DFT results

crystal; symmetry; system; theory; remark; result; measured
TiSnSSe3; -; sheet; DFT-PBE; -; work function 5.80 eV; -
MgLu2Ta; No. 225; -; vdW-DF-cx; -; calculated band gap 0.00 eV; -
BaTiO3; Pm; +0.5% biaxial strain in the (001) plane; GW (G0W0 from PBE); -; calculated smallest direct gap 3.637 eV; unstrained BaTiO3 (P4mm): smallest direct gap 3.05 eV (298 K, optical absorption)
Co5B2Si2; P63/mmc; -; DFT-PBE; -; largest spin moment on one atom 0.000 μB; -
Co3Fe; No. 221; -; DFT-PBE; -; magnetic moment 1.84 μB/atom; -
Sn2PbSi; Pmm2; +0.75% uniaxial strain along [010]; PET-OMAD-S (machine-learned potential); -; volume 32.2 Å³/atom; -
CdSnO3; C2/m; -; SevenNet-0 (machine-learned potential); -; formation energy -1.39 eV/atom; -
PtPdTe4; No. 12; -0.8% biaxial strain in the (001) plane; DFT-PBEsol; -; "lattice constant a 12.28 Å; lattice constant b 4.005 Å; lattice constant c 7.031 Å; density 9.412 g/cm³; mean distance to the nearest neighbour 2.689 Å; shortest distance from Pd to its first shell of neighbours 2.692 Å"; -
Ge4ScBi3Te10; No. 6; +1.5% biaxial strain in the (001) plane; DFT (LDA); -; calculated smallest direct gap 0.412 eV; -
Al3InN4; P-43m; P-43m order; DFT-PBE; -; volume 11.8 Å³/atom; -
Hf2PtS5Se; -; 2D sheet; SCAN; doubtful; ionization potential 6.31 eV; -
GaSc5N6; No. 187; +3% uniaxial strain along [0001]; DFT (LDA); -; "hole mass (harmonic mean over directions) 0.287 m_e; energy relative to the unstrained cell 10.06 meV/atom; uniaxial stress, positive in tension 8.295 GPa"; -